{"compound": "wurtzite ZnO", "system": "(Ag_{Zn}–Al_{Zn}) defect complex, charge +1, spin 1/2, about C1 symmetry, nucleus: Zn with 4 O at 1.96 to 1.99 Å, 3.36 Å from the atom with the most spin", "method": "DD-PBE0 on HSE06 geometries", "remark": "the isotropic part lacks core polarization", "a_iso(⁶⁷Zn) [MHz]": -6.34, "⁶⁷Zn dipolar hyperfine coupling T (A∥ = a_iso + 2T) [MHz]": 0.80}